First-principles data

We ran r2SCAN meta-GGA on Nb8MoC9 [P-31m] and found that its theoretical density is 7.84 g/cm³, its energy relative to the most stable decomposition products is 41 meV atom⁻¹, its E_coh per atom is 7.53 eV per atom and its total DOS at the Fermi energy is 0.39 per eV per atom.
We ran r2SCAN meta-GGA on the (103) surface of MgGa2GeP4 [I-42m] and found that its surface energy σ is 0.87 J m-2.
When TbScSe2 [C2/m] is calculated with r2SCAN meta-GGA, the G is 39 GPa and the modulus of elasticity in tension is 103 GPa.
When ScZr4Os5 [R-3m] is calculated with r2SCAN meta-GGA, the bulk modulus K is 212 GPa.
We ran Boltzmann transport with scattering in proportion to the density of states (r2SCAN's bands fitted to HSE06's, with spin-orbit coupling) on NiHf2S4 [Fd-3m] and found that its Seebeck coefficient S at room temperature and zero doping for a scattering rate proportional to the density of states is 12 μV K⁻¹, its thermopower at room temperature for electron doping of 10²⁰ cm⁻³ in the DOS scattering model is -87 μV K⁻¹ and its thermopower at p = 10²⁰ cm⁻³ and T = 300 K with a scattering rate proportional to the density of states is 95 μV K⁻¹.
When GaAlO3 [R3c] is calculated with DD-RSH-CAM with spin-orbit coupling, the theoretical DD-RSH-CAM Eg(min. direct) − Eg(fundamental) is 0.07 eV.
We ran G₀W₀@r2SCAN on Sr2AlGeO6 [Fm-3m] and found that its G0W0 band narrowing at the Fermi level (r2SCAN starting point) is 11 %, its occupied quasiparticle bandwidth from one-shot GW on r2SCAN is 7.63 eV and its Fermi-level renormalisation factor Z from single-shot GW on r²SCAN is 0.48.
We ran r2SCAN meta-GGA on KBa3O2 [Cmcm] and found that its ΔHf is -1.80 eV per atom.
When Be2PH [Pmc21] is calculated with r2SCAN+rVV10, the theoretical density is 1.87 g/cm³, the energy relative to the most stable decomposition products is 19 meV atom⁻¹ and the E_coh per atom is 3.64 eV per atom.
When beta-BiFeO3 [Pnma] is calculated with r2SCAN+U, the maximum on-site magnetic moment is 3.95 μB, the net magnetization is 0.00 T and the FM stabilisation energy against the most favourable competing order is -197.4 meV per magnetic atom. When BiFeO3 (R3c) is measured, the ordered moment is 3.75 μB (for Fe). When BiFeO3 (rhombohedral perovskite) is measured, the saturation magnetisation is 0.00616 T (weak ferromagnetism of antiferromagnet, polycrystalline film on glass).
When BaDyAgTe3 [Cmcm] is calculated with r2SCAN+rVV10 (remark: 4f levels left out), the theoretical bandgap is 0.97 eV.
We ran r2SCAN+D4 on CdSe2O5 [C2/c] and found that its magnetic moment is 0.00 μB per atom.